DFT results

Calculations on C5Si3Ti2 (space group I-4m2) with BEEF-vdW yield a volume per atom of 11.6 Å³ per atom.

With DFT-r2SCAN, we obtain for AtBa2ClH2 (space group P4mm) a theoretical band gap Eg of 3.67 eV.

With PET-MAD-S 1.6 (machine-learned potential), we obtain for CGeSi2 (space group P-4m2) a volume per atom of 15.0 Å³ per atom.

With rMS-RPBEl, we obtain for V4SiS8 (space group F-43m) a density of states within about 0.4 eV of the Fermi energy of 0.275 states/eV per atom, an electron spin polarization in an energy window around EF of -66.09 % and a max. atomic spin moment ms of 1.010 μ_B.

Calculations on 4H-gold (space group P6_3/mmc) (relaxed from P63/mmc) with DFT-HSE06 (remark: doubtful: it includes the strain energy of another functional's geometry) yield an E − E_fcc of 15.26 meV atom⁻¹.

With BEEF-vdW, we obtain for AgAlMg4 (space group I422) a volume per atom of 21.2 Å³ per atom.

Calculations on Cd3PbSe4 (space group Pmmm) with AM05 yield a theoretical band gap Eg of 0.00 eV.

Calculations on Cu2Ni (space group I4/mmm) (-2.4% axial strain along [110] at fixed cross-section) with DFT-PBEsol yield a softest optical mode frequency at q = 0 (negative if unstable) of 164.3 cm-1.